Simulation summary

| crystal | system | theory | remark | adsorption energy (negative if bound) [eV] |
|---|---|---|---|---|
| AlEt3 adsorbed on fluorinated α-Al2O3(0001), with 15.3 bridging F per nm² | coverage 0.73 per nm², intact | rev-vdW-DF2//r2SCAN+rVV10 | not checked against measurements; counts from the monomer, though the vapour can be largely dimers | -0.49 |
| acetic acid adsorbed on α-quartz SiO2(0001) with 9.7 geminal silanols per nm² | associative (non-dissociative) adsorption at 0.70 nm⁻² | RPBE-D3//r2SCAN+rVV10 | the same calculation in r2SCAN+rVV10 missed its lab check | -0.51 |